Simulation summary

We ran r²SCAN with semicore states on an O atom (bonded to 1 In, 1 Ga and 1 Zn at 1.87 to 2.10 Å) in amorphous InGaZnO4 (a-InGaZnO4) (undefected host, quenched structure no. 4) (remark: such values missed their lab check; a learned potential made the glass) and found that its ¹⁷O quadrupole coupling C_Q (eQV_zz/h) is 4.39 MHz.